an unsupported 7-cation-layer Hf0.5Zr0.5O2 (101) slab cleaved from the monoclinic P21/c phase (layered order with Hf and Zr each on every other plane, no surface passivation) was studied in one-shot HSE06 on r2SCAN+rVV10 orbitals and geometries (remark: not checked against measurements; the k-mesh can miss a band edge), where its electron affinity (from the bulk band edge, mean of both faces) equals 1.57 eV.